Calculated properties

Formula, Space group, Method, Result, lab value
MgZn2SSe2, Cm, SevenNet-l3i5 (machine-learned potential), Hill-averaged shear modulus G_H 19.80 GPa; VRH-averaged elastic modulus E 53.16 GPa; Voigt-Reuss-Hill Poisson ratio ν_VRH 0.343; longitudinal sound velocity v_l (polycrystalline) 4.511 km s⁻¹; shear sound speed (polycrystalline) 2.207 km s⁻¹; Debye temperature from elastic wave velocities 257.7 K, -
Be3ZnTe3S, R3m, optPBE-vdW, Hill-averaged shear modulus G_H 36.57 GPa; VRH-averaged elastic modulus E 90.59 GPa; formation energy referenced to the P-43m phases of Be3ZnTe4 and Be3ZnS4 61.27 meV atom⁻¹; Voigt-Reuss-Hill Poisson ratio ν_VRH 0.239; longitudinal sound velocity v_l (polycrystalline) 4.756 km s⁻¹; shear sound speed (polycrystalline) 2.787 km s⁻¹, -
Zr2Pt2GaSb, I-42d, PET-OMAD-S (machine-learned potential), Hill-averaged shear modulus G_H 62.83 GPa; VRH-averaged elastic modulus E 164.3 GPa; elastic stiffness coefficient c11 211.0 GPa; elastic stiffness coefficient c12 110.3 GPa; elastic stiffness coefficient c13 108.5 GPa; elastic stiffness coefficient c33 207.2 GPa, -
HfTiMoNi, P4mm, PET-OMat-S (machine-learned potential), Hill-averaged shear modulus G_H 45.61 GPa; VRH-averaged elastic modulus E 124.5 GPa; elastic stiffness coefficient c11 229.2 GPa; elastic stiffness coefficient c12 140.9 GPa; elastic stiffness coefficient c13 96.57 GPa; elastic stiffness coefficient c33 255.8 GPa, -
ScCu3Ag2, R3m, PET-MAD-S 1.6 (machine-learned potential), Hill-averaged shear modulus G_H 41.52 GPa; VRH-averaged elastic modulus E 108.3 GPa; maximum zone-centre vibrational frequency of the computational cell 297.7 1/cm; Voigt-Reuss-Hill Poisson ratio ν_VRH 0.304; longitudinal sound velocity v_l (polycrystalline) 4.221 km s⁻¹; shear sound speed (polycrystalline) 2.238 km s⁻¹, -
NiAl12, Im-3, MACE-MPA-0 (machine-learned potential), Hill-averaged shear modulus G_H 28.67 GPa; VRH-averaged elastic modulus E 76.71 GPa; elastic stiffness coefficient c11 123.5 GPa; elastic stiffness coefficient c12 56.69 GPa; elastic stiffness coefficient c44 25.89 GPa; Voigt-Reuss-Hill Poisson ratio ν_VRH 0.338, -
Au3Ag3Al2, P-62m, PET-OMat-S (machine-learned potential), Hill-averaged shear modulus G_H 30.62 GPa; VRH-averaged elastic modulus E 83.97 GPa; elastic stiffness coefficient c11 144.9 GPa; elastic stiffness coefficient c12 83.77 GPa; elastic stiffness coefficient c13 94.03 GPa; elastic stiffness coefficient c33 143.5 GPa, -
L12 Fe3Ga, Pm-3m, PET-OMat-S (machine-learned potential), Hill-averaged shear modulus G_H 57.89 GPa; VRH-averaged elastic modulus E 150.8 GPa; elastic stiffness coefficient c11 156.0 GPa; elastic stiffness coefficient c12 113.0 GPa; elastic stiffness coefficient c44 109.4 GPa; Voigt-Reuss-Hill Poisson ratio ν_VRH 0.302, -
ScIn2N3, Immm, DFT-PBEsol, Hill-averaged shear modulus G_H 105.2 GPa; VRH-averaged elastic modulus E 266.2 GPa; Voigt-Reuss-Hill Poisson ratio ν_VRH 0.265; longitudinal sound velocity v_l (polycrystalline) 6.757 km s⁻¹; shear sound speed (polycrystalline) 3.820 km s⁻¹; Debye temperature from elastic wave velocities 550.2 K, -
Cs2NH5, Cm, PET-MAD-S 1.6+D3(BJ) (machine-learned potential), Hill-averaged shear modulus G_H 4.36 GPa; VRH-averaged elastic modulus E 11.37 GPa; Voigt-Reuss-Hill Poisson ratio ν_VRH 0.303; longitudinal sound velocity v_l (polycrystalline) 2.263 km s⁻¹; shear sound speed (polycrystalline) 1.203 km s⁻¹; Debye temperature from elastic wave velocities 148.4 K, -
Cu2InGaSe4, I-4, DFT-PBEsol, Hill-averaged shear modulus G_H 9.77 GPa; VRH-averaged elastic modulus E 25.95 GPa; formation energy referenced to the I-42m phases of CuInSe2 and CuGaSe2 -4.005 meV atom⁻¹; Voigt-Reuss-Hill Poisson ratio ν_VRH 0.328, -
CoNi2Al4, R-3m, MACE-MPA-0 (machine-learned potential), Hill-averaged shear modulus G_H 88.74 GPa; VRH-averaged elastic modulus E 221.8 GPa; elastic stiffness coefficient c11 271.7 GPa; elastic stiffness coefficient c12 94.79 GPa; elastic stiffness coefficient c13 78.25 GPa; elastic stiffness coefficient c33 284.4 GPa, -
MgHgPb2S2Se2, P2/m, MACE-MPA-0 (machine-learned potential), Hill-averaged shear modulus G_H 20.01 GPa; VRH-averaged elastic modulus E 52.10 GPa; maximum zone-centre vibrational frequency of the computational cell 204.3 1/cm; Voigt-Reuss-Hill Poisson ratio ν_VRH 0.302; longitudinal sound velocity v_l (polycrystalline) 3.160 km s⁻¹; shear sound speed (polycrystalline) 1.684 km s⁻¹, -
RbK5P2, P3m1, PET-OMAD-S (machine-learned potential), Hill-averaged shear modulus G_H 6.12 GPa; VRH-averaged elastic modulus E 15.97 GPa; elastic stiffness coefficient c11 23.37 GPa; elastic stiffness coefficient c12 13.08 GPa; elastic stiffness coefficient c13 5.84 GPa; elastic stiffness coefficient c33 26.87 GPa, -
RbCa2Cl5, Immm, DFT-PBEsol, Hill-averaged shear modulus G_H 13.56 GPa; VRH-averaged elastic modulus E 34.98 GPa; Voigt-Reuss-Hill Poisson ratio ν_VRH 0.290; longitudinal sound velocity v_l (polycrystalline) 4.118 km s⁻¹; shear sound speed (polycrystalline) 2.239 km s⁻¹, -
Zr4Ti2Ge3, Amm2, SevenNet-l3i5 (machine-learned potential), Hill-averaged shear modulus G_H 33.76 GPa; VRH-averaged elastic modulus E 92.22 GPa; maximum zone-centre vibrational frequency of the computational cell 259.9 1/cm; formation energy referenced to the P-62m phases of Zr2Ge and Ti2Ge 94.66 meV atom⁻¹; Voigt-Reuss-Hill Poisson ratio ν_VRH 0.366; longitudinal sound velocity v_l (polycrystalline) 4.967 km s⁻¹, -
ZnHg2SSe2, Cmc21, N12, Hill-averaged shear modulus G_H 19.44 GPa; VRH-averaged elastic modulus E 52.12 GPa; maximum zone-centre vibrational frequency of the computational cell 300.3 1/cm; Voigt-Reuss-Hill Poisson ratio ν_VRH 0.340; longitudinal sound velocity v_l (polycrystalline) 3.366 km s⁻¹; shear sound speed (polycrystalline) 1.656 km s⁻¹, -
Ag2SnSeTe2, Cmc21, PET-MAD-S 1.6 (machine-learned potential), Hill-averaged shear modulus G_H 10.04 GPa; VRH-averaged elastic modulus E 27.89 GPa; Voigt-Reuss-Hill Poisson ratio ν_VRH 0.388; longitudinal sound velocity v_l (polycrystalline) 3.070 km s⁻¹; shear sound speed (polycrystalline) 1.311 km s⁻¹; Debye temperature from elastic wave velocities 139.4 K, -
Zr4SeS3, I4mm, MACE-MPA-0 (machine-learned potential), Hill-averaged shear modulus G_H 50.59 GPa; VRH-averaged elastic modulus E 127.8 GPa; maximum zone-centre vibrational frequency of the computational cell 257.5 1/cm; formation energy referenced to the P4/nmm phases of ZrS and ZrSe 19.49 meV atom⁻¹; Voigt-Reuss-Hill Poisson ratio ν_VRH 0.264; longitudinal sound velocity v_l (polycrystalline) 5.164 km s⁻¹, -
Y4In3GaAl8, I4/mmm, MACE-MPA-0 (machine-learned potential), Hill-averaged shear modulus G_H 44.26 GPa; VRH-averaged elastic modulus E 108.0 GPa; maximum zone-centre vibrational frequency of the computational cell 251.3 1/cm; formation energy referenced to the P4/mmm phases of YGaAl2 and YInAl2 2.823 meV atom⁻¹; Voigt-Reuss-Hill Poisson ratio ν_VRH 0.220; longitudinal sound velocity v_l (polycrystalline) 5.010 km s⁻¹, -
Sr4Nb3SbO14, Cm, SevenNet-l3i5 (machine-learned potential), Hill-averaged shear modulus G_H 52.80 GPa; VRH-averaged elastic modulus E 134.7 GPa; maximum zone-centre vibrational frequency of the computational cell 840.3 1/cm; Voigt-Reuss-Hill Poisson ratio ν_VRH 0.275; longitudinal sound velocity v_l (polycrystalline) 5.798 km s⁻¹; shear sound speed (polycrystalline) 3.229 km s⁻¹, -
bcc Na, -, PET-OMat-S (machine-learned potential), Hill-averaged shear modulus G_H 2.63 GPa; VRH-averaged elastic modulus E 7.10 GPa; elastic stiffness coefficient c11 8.94 GPa; elastic stiffness coefficient c12 7.43 GPa; elastic stiffness coefficient c44 5.63 GPa; Voigt-Reuss-Hill Poisson ratio ν_VRH 0.351, "shear modulus 2.52 GPa (bcc), Young's modulus 6.8 GPa (bcc), C11 7.69 GPa (bcc, single crystal, 299 K), C12 6.1 GPa (single crystal, 300 K), C44 4.2 GPa (300 K), Poisson's ratio 0.34"
Mn3Fe9CoNi2, Cm, MACE-MPA-0 (machine-learned potential), Hill-averaged shear modulus G_H 54.15 GPa; VRH-averaged elastic modulus E 136.9 GPa; maximum zone-centre vibrational frequency of the computational cell 201.1 1/cm; formation energy referenced to the R3m phases of MnFe3Ni and MnFe3Co 5.975 meV atom⁻¹; Voigt-Reuss-Hill Poisson ratio ν_VRH 0.264; longitudinal sound velocity v_l (polycrystalline) 4.484 km s⁻¹, -
Sc2Te3, R-3c, DFT-PBEsol, Hill-averaged shear modulus G_H 24.59 GPa; VRH-averaged elastic modulus E 63.74 GPa; elastic stiffness coefficient c11 76.50 GPa; elastic stiffness coefficient c12 32.99 GPa; elastic stiffness coefficient c13 41.24 GPa; elastic stiffness coefficient c33 87.33 GPa, -
Y8Si3Ge5O28, P1, SevenNet-0+D3(BJ) (machine-learned potential), Hill-averaged shear modulus G_H 55.27 GPa; VRH-averaged elastic modulus E 146.5 GPa; maximum zone-centre vibrational frequency of the computational cell 945.7 1/cm; formation energy referenced to the P43212 phases of Y2Ge2O7 and Y2Si2O7 2.429 meV atom⁻¹; Voigt-Reuss-Hill Poisson ratio ν_VRH 0.325; longitudinal sound velocity v_l (polycrystalline) 6.737 km s⁻¹, -
Hf2PtS4Se2, P3m1, BEEF-vdW, Hill-averaged shear modulus G_H 17.16 GPa; VRH-averaged elastic modulus E 42.51 GPa; elastic stiffness coefficient c11 125.6 GPa; elastic stiffness coefficient c12 27.21 GPa, -
KNaTl2Cl8, I-4, PET-OMAD-S (machine-learned potential), Hill-averaged shear modulus G_H 3.82 GPa; VRH-averaged elastic modulus E 10.54 GPa; maximum zone-centre vibrational frequency of the computational cell 273.1 1/cm; formation energy referenced to the I41/a phases of KTlCl4 and NaTlCl4 5.173 meV atom⁻¹; Voigt-Reuss-Hill Poisson ratio ν_VRH 0.379; longitudinal sound velocity v_l (polycrystalline) 2.299 km s⁻¹, -
Cd2Zn6SeS5Te2, Cm, Stillinger-Weber (force field), Hill-averaged shear modulus G_H 33.93 GPa; VRH-averaged elastic modulus E 88.74 GPa; maximum zone-centre vibrational frequency of the computational cell 429.0 1/cm; formation energy referenced to the Imm2 phases of CdZn3Se3Te and CdZn3S3Te 0.157 meV atom⁻¹; Voigt-Reuss-Hill Poisson ratio ν_VRH 0.308; longitudinal sound velocity v_l (polycrystalline) 5.000 km s⁻¹, -
YHBrI, P-3m1, SevenNet-0+D3(BJ) (machine-learned potential), Hill-averaged shear modulus G_H 12.99 GPa; VRH-averaged elastic modulus E 33.85 GPa; elastic stiffness coefficient c11 86.42 GPa; elastic stiffness coefficient c12 28.73 GPa; elastic stiffness coefficient c13 6.27 GPa; elastic stiffness coefficient c33 35.41 GPa, -
Li2TeF6, P312, SevenNet-l3i5 (machine-learned potential), Hill-averaged shear modulus G_H 6.69 GPa; VRH-averaged elastic modulus E 18.78 GPa; elastic stiffness coefficient c11 58.49 GPa; elastic stiffness coefficient c12 31.92 GPa; elastic stiffness coefficient c13 20.02 GPa; elastic stiffness coefficient c33 42.13 GPa, -
Mg8In3, C2/m, PET-OMat-S (machine-learned potential), Hill-averaged shear modulus G_H 12.87 GPa; VRH-averaged elastic modulus E 34.68 GPa; Voigt-Reuss-Hill Poisson ratio ν_VRH 0.348; longitudinal sound velocity v_l (polycrystalline) 3.939 km s⁻¹; shear sound speed (polycrystalline) 1.904 km s⁻¹; Debye temperature from elastic wave velocities 224.3 K, -
LaPtSbO6, P312, DFT-PBEsol, Hill-averaged shear modulus G_H 52.02 GPa; VRH-averaged elastic modulus E 139.6 GPa; elastic stiffness coefficient c11 245.6 GPa; elastic stiffness coefficient c12 139.4 GPa; elastic stiffness coefficient c13 108.2 GPa, -